Simulation summary

a collision-limit estimate on PBE0-D3(BJ) run on gas-phase reaction [CdH2]2 → 2 CdH2 (remark: not checked against measurements; the dimer is a loose pair) finished: log10 of an upper bound on the high-pressure rate constant in s⁻¹ (200 °C) = 11.5, log10 of an upper bound on the high-pressure rate constant in s⁻¹ (300 °C) = 12.1, log10 of an upper bound on the high-pressure rate constant in s⁻¹ (400 °C) = 12.4
DFT-r2SCAN run on vacant O site near the boundary between non-crystalline Al2O3 and non-crystalline InGa3Zn2O8, a-Al2O3 side, 0.7 Å from interface 1, site with 3 Al nearest neighbors (remark: one site in one model; one charge is only metastable; the same calculation in HSE06 missed its lab check) finished: transition level above valence band of amorphous InGa3Zn2O8 (+1/0) = 2.55 eV
transition-state theory on ωB97M-V//r2SCAN+rVV10 run on fluorinated (-111) facet of m-HfO2 carrying 18.3 F per square nanometre, ligand transfer F* + SiCl2(CH3)2 → Cl* + SiFCl(CH3)2, which hands Cl to a top Hf atom (originally bonded to 5 F and 3 O), 1.31 nm^2 surface supercell (remark: r2SCAN+rVV10 missed its lab check on barriers; a lower path may exist; the starting site has a lower form; the surface is metastable, as it has a lower form) finished: log10 of the rate of crossing the barrier in s⁻¹ (from the gas at 1 Torr, per free site, 150 °C) = -9.6, log10 of the rate of crossing the barrier in s⁻¹ (from the gas at 1 Torr, per free site, 250 °C) = -7.7, log10 of the rate of crossing the barrier in s⁻¹ (from the gas at 1 Torr, per free site, 350 °C) = -6.4, log10 of the rate constant of crossing the barrier in s⁻¹ (from the adsorbed state, 150 °C) = -4.2, log10 of the rate constant of crossing the barrier in s⁻¹ (from the adsorbed state, 250 °C) = -1.2, log10 of the rate constant of crossing the barrier in s⁻¹ (from the adsorbed state, 350 °C) = 0.9
HSE06 on r2SCAN geometries run on amorphous In-Ga-Zn oxide (In:Ga:Zn = 3:1:2), O atom (bonded to 3 In and 1 Zn at 2.06 to 2.30 Å), defect-free, quenched sample 3 (remark: such values missed their lab check; a learned potential made the glass; the sign means little, as η is near 1) finished: quadrupole coupling C_Q of ¹⁷O = -3.04 MHz
HSE06+rVV10 on r2SCAN+rVV10 geometries run on one Mo atom on free-standing monolayer 1H-MoS2 with a 21.8° tilt boundary of pentagons and heptagons, with Mo-Mo bonds (remark: not checked against measurements; leaving the opening costs more) finished: barrier to pass through the sheet from where it lands = 0.49 eV
transition-state theory on optB88-vdW//r2SCAN+rVV10 (no better than guessing on published processes) run on clean (111) surface of platinum in comparison with amorphous HfO2 bearing 6.7 OH per square nanometer, initial uptake of tetrakis(dimethylamido)hafnium after the inhibitor trimethoxy(propyl)silane (100 Pa; a layer with a one-molecule gap in each cell wherever it stays), precursor supplied at 10 Pa (remark: r2SCAN+rVV10 missed its lab check on sticking probabilities; first steps on ideal surfaces, not a film's selectivity; one patch of a glass that a learned potential made; the limits are for a further step that takes 1 s or no time; this approach missed its lab check on selectivity; uptake on Pt(111) is rough) finished: lower limit of log10 of the uptake rate on Pt(111) over that on HfO2 (150 °C) = 2.5, upper limit of log10 of the uptake rate on Pt(111) over that on HfO2 (150 °C) = 7.7
transition-state theory on ωB97M-V//r2SCAN+rVV10 run on low-cristobalite SiO2(101) with 4.9 single silanol groups per square nanometre, reaction O-SiH2(NEt2)* + H2O + H2O → O-SiH2(OH)* + HNEt2 + H2O (co-reactant's ligand exchange; following O-H* + SiH2(NEt2)2 → O-SiH2(NEt2)* + HNEt2; the grafted Si is bonded to one O of the surface), periodic surface cell, 1.63 nm² (remark: r2SCAN+rVV10 missed its lab check on barriers; a higher saddle may lie on the way) finished: log10 of the rate constant of crossing the barrier in s⁻¹ (from the adsorbed state, 100 °C) = -2.2, log10 of the rate constant of crossing the barrier in s⁻¹ (from the adsorbed state, 200 °C) = 0.6, log10 of the rate constant of crossing the barrier in s⁻¹ (from the adsorbed state, 300 °C) = 2.3, log10 of the rate constant of crossing the barrier in s⁻¹ (from the adsorbed state, 400 °C) = 3.6
PBEsol on r2SCAN geometries run on C (space group Fd-3m), slip by 1/2[1-10] on (111), in the shuffle set, under 2% tensile biaxial strain in the plane (remark: not checked against measurements) finished: unstable stacking fault energy (relaxed only along the normal) = 9576 mJ/m²